Simulation summary

crystal  space group  case  method  remark  result
(11-20)-oriented MgYAu2Zn2 surface  P-3m1  4.4-Å-thick slab  r²SCAN+D3(BJ)  -  D(E) averaged from about 0.2 eV below to about 0.2 eV above EF 0.667 states/eV per atom
Cu2TeBr6  R-3  neutral vacancy on the Cu sublattice, 36-site supercell, all Δμ = 0 relative to the elemental phases  SevenNet-0+D3(BJ) (machine-learned potential)  -  formation energy E_f 0.04 eV
BeZnSn2As4  I-42m  (100) surface, 8.7 Å film  DFT-r2SCAN  -  ⟨dNN⟩ 2.399 Å; film thickness t from the outermost nuclear positions 7.778 Å; minimum nearest-neighbour distance 2.278 Å
(100)-oriented ZrRhAg2 surface  I4/mmm  3.8-Å-thick slab  DFT-r2SCAN  -  work function φ 4.01 eV
(001)-oriented Hf2CoN2 surface  I4/mmm  17.4-Å-thick slab  PET-OMat-S (machine-learned potential)  -  surface energy γ 1.28 J m-2
Cs2PoAt6  Fm-3m  Al atom occupying a Po lattice site, 1-in-4 replacement  DSH  doubtful  net spin magnetization integrated over the cell 1 μ_B
Zr6AuSn  Pm-3  neutral antisite Sn on the Au sublattice, 32-site supercell, all Δμ = 0 relative to the elemental phases  optB86b-vdW  doubtful: it includes the strain energy of another functional's geometry  formation energy E_f -0.02 eV
NbMo3Fe8  P3m1  Mn atom occupying a Fe lattice site (site 4 of 4), 1-in-24 replacement  PBEsol+DMFT  -  highest long-lived on-site d-electron moment in the paramagnetic (PM) phase 0.624 μ_B; maximum instantaneous local moment of a d shell 2.067 μ_B
(001)-oriented Ru5AuGa6 surface  Immm  6.4-Å-thick slab  TM  doubtful  D(E) averaged from about 0.2 eV below to about 0.2 eV above EF 0.923 states/eV per atom
TiVSnS6  R3  2D form, layer number N = 1  DFT (LDA)  doubtful  work function φ 6.06 eV
ZnIn2Se3S  Cm  -  B1WC  doubtful: it includes the strain energy of another functional's geometry  E_mix (ref. ZnIn2Se4 and ZnIn2S4, both P-42m) 2.716 meV atom⁻¹
(11-20)-oriented BaCa2Mg2In2 surface  R-3m  12.7-Å-thick slab  AM05  doubtful: it includes the strain energy of another functional's geometry  surface energy γ 0.79 J m-2